Calculated properties

SrCa₄O₅ (C2/m) was studied in SevenNet-0 (machine-learned potential), where its Voigt–Reuss–Hill shear modulus equals 64.11 GPa, its isotropic Young's modulus in the Voigt–Reuss–Hill (VRH) scheme equals 157.3 GPa, its νH equals 0.227, its aggregate compressional wave velocity VP equals 7.033 km/s, its shear sound speed (polycrystalline) equals 4.181 km/s and its elastic Debye temperature θD equals 560.8 K.

A neutral aluminum vacancy defect (site 2 of 2) in Lu₃AlO₆ (R3̄) (40-atom cell, from the pure elements) was studied in SOGGA (remark: doubtful: it includes the strain energy of another functional's geometry), where its formation enthalpy equals 11.95 eV.

Within DFT-PBEsol, a substitutional zinc impurity at the aluminum site in CaAu₂Al (Pnma) (1 in 8) is found to have a substitution energy of 0.44 eV.

Within BEEF-vdW, a substitutional thallium impurity at the aluminum site (5-fold site) in CaZn₂Al₂ (Cmme) (1 in 12) (remark: doubtful: it includes the strain energy of another functional's geometry) is found to have a substitution energy of 0.61 eV.

Within DFT-r2SCAN, the Hf₃SiC (110) surface (Cmcm) (9.7 Å film) is found to have an E_vac − EF of 3.61 eV.

The (110) surface of MgHf3N (Cmcm) (12.5 Å film) was studied in DFT-PBEsol, where its E_vac − EF equals 3.33 eV.

Within DFT-PBEsol, the (11-20) surface of Co2PdNi (P-6m2) (6.4 Å film) is found to have a net spin moment of 1.18 μB/atom.

Within HSEsol, Ga₄Al₃P₄As₃ (Cm) is found to have a calculated largest spacing between adjacent energy levels near the Fermi level of 2.019 eV and a calculated E_gap (HOMO-LUMO) of 2.019 eV.

Within vdW-DF3-opt2, the Cs₃ClBr₂ (101̄0) surface (P3̄m1) (13.0 Å film) is found to have a calculated energy gap of 2.75 eV.

TiCo2Al5 (I4/mmm) was studied in DFT-r2SCAN, where its DOS within ~0.4 eV of EF equals 0.431 states/eV per atom.

Within DFT-HSE06, InGaSbBi (I2₁2₁2₁) is found to have a calculated energy gap of 0.00 eV.

The (010) surface of Rb2ZnGe (Cmcm) (19.6 Å film) was studied in r2SCAN+SOC (remark: doubtful: it includes the strain energy of another functional's geometry), where its surface formation energy equals 0.47 J m⁻².

A substitutional magnesium impurity at the mercury site in stannite Cu₂HgSnTe₄ (1 in 4) was studied in HISS, where its calculated largest spacing between adjacent energy levels near the Fermi level equals 0.853 eV and its calculated E_gap (HOMO-LUMO) equals 0.853 eV.

A substitutional arsenic impurity at the selenium site (site 4 of 4) in aluminium monoselenide (P6₃mc) (1 in 24) was studied in DFT (LDA) (remark: doubtful: it includes the strain energy of another functional's geometry), where its substitution energy equals 1.85 eV.

the Cs₂SbOF₅ (100) surface (I4mm) (9.5 Å film) was studied in HISS, where its calculated energy gap equals 5.96 eV.

Within optB88-vdW, SrCa₂Pt₉ (C2/m) is found to have a DOS within ~0.4 eV of EF of 0.580 states/eV per atom.

A substitutional bromine impurity at the sulfur site (site 1 of 2) in 4Hb-tantalum disulphide (1 in 24) was studied in rVV10, where its substitution energy equals 0.21 eV.

BaAuIn2Si (Fmm2) was studied in DFT-r2SCAN, where its DOS within ~0.4 eV of EF equals 0.334 states/eV per atom.

Within DFT-HSE06, a neutral nickel vacancy defect (14-fold site) in RuPt₂Ni₂Al₅ (P4mm) (40-atom cell, from the pure elements) (remark: doubtful: it includes the strain energy of another functional's geometry) is found to have a formation enthalpy of 1.45 eV.

A neutral sulfur vacancy defect (3-fold site) in K₂TiS₃ (C2/c) (24-atom cell) was studied in OFR2, where its calculated largest spacing between adjacent energy levels near the Fermi level equals 1.737 eV and its calculated E_gap (HOMO-LUMO) equals 0.366 eV.

the lutetium orthotantalate (110) surface (C2/m) (11.3 Å film) was studied in MS1, where its calculated energy gap equals 4.44 eV.

the HfTi₃As₂P₂ (112̄0) surface (P3m1) (3.6 Å film) was studied in DFT-r2SCAN, where its mean NN distance equals 2.436 Å, its distance between the top and bottom atomic planes of the slab equals 2.658 Å and its shortest nearest-neighbor distance equals 2.387 Å.

the gallium monoarsenide (100) surface (P4₂/mnm) (13.8 Å film) was studied in DFT-HSE06, where its calculated energy gap equals 1.63 eV. Measurements on bulk GaAs (phase not stated) find a band gap of 1.4 eV (n+ layer, rounded value).

the α-titanium (101̄1) surface (P6₃/mmc) (11.0 Å film) was studied in DFT-HSE06, where its E_vac − EF equals 3.70 eV. In the lab, Ti (P63/mmc) shows a work function of 4.1 eV (approximate value, photoelectric threshold).